Task: estimate the r2SCAN result for BaFeO₆I(11-20) [P312] (5.2 Å film) (remark: not the ground state).
Answer: ionisation energy 6.08 eV

Q: What does r²SCAN+rVV10 give for a free-standing 2D crystal of Hf₃TiSe₈ [R-3m] (2 layers)?
A: The ionisation energy is 5.72 eV.

Task: estimate the HSE06 result for Rb₂CuAuCl₆(100) [I4/mmm] (14.0 Å film).
Answer: ionisation energy 6.59 eV

Q: What does PBEsol+D3(BJ) give for Cd₂Zn₃S₅(100) [C2] (8.8 Å film)?
A: The ionisation energy is 5.56 eV.